- InGaZnO₄ in a low-density amorphous state at 5.53 g/cm³, Zn atom (bonded to 4 O; 3.43 Å from the defect) at an O vacancy holding two H (charge 0; as two H on metals; the missing O was bonded to 1 In, 1 Ga and 1 Zn; nearest metals Zn at 2.6 Å, In at 2.6 Å, Ga at 2.7 Å, Zn at 2.9 Å and Zn at 3.2 Å): r²SCAN (remark: such values missed their lab check; a learned potential made the glass) ⁶⁷Zn C_Q -5.5 MHz, electric field gradient asymmetry parameter 0.79